Task: estimate the r²SCAN+rVV10 with HSE06 band edges result for tungsten(110) on top of baddeleyite-type hafnium oxide (001).
Answer: barrier height Φ_Bn 1.53 eV

Task: estimate the r²SCAN+rVV10 result for aluminum(001) on top of molybdenum dioxide (100) (remark: this method failed its lab check).
Answer: work of interfacial separation per unit area 2.05 J m⁻², work of adhesion (lesser of the work of separation and twice the metal surface energy) 2.05 J m⁻² and wetting angle 44 °

Q: What does r²SCAN+rVV10 with HSE06 band edges give for tetragonal cadmium germanium arsenide (100) on cubic aluminum arsenide (100), fit 2 (remark: not checked against measurements)?
A: The valence band lineup (CdGeAs2 measured from AlAs) is 0.64 eV and the conduction band lineup (CdGeAs2 measured from AlAs) is -0.89 eV.

Q: What does r²SCAN+rVV10 give for fcc palladium(111)/rhombohedral iridium trifluoride (01-12)?
A: The minimum distance across the interface d_min is 2.28 Å and the interfacial dipole is -2.22 eV.